Computed values

Task: estimate the PET-OMat-S (machine-learned potential) result for a neutral Sc-on-Y antisite (site 1 of 3) in Y3Sc2InN6 (P4mm) (48-atom cell, from the pure elements).
Answer: formation energy -0.26 eV

Q: What does SevenNet-0 (machine-learned potential) give for VFe2NiPt2 (I4mm)?
A: The highest zone-centre vibration of the computed cell is 236.2 cm⁻¹ and the energy of mixing from VFe2Pt3 and VFe2Ni3 in the P4/mmm structure is 31.36 meV/atom.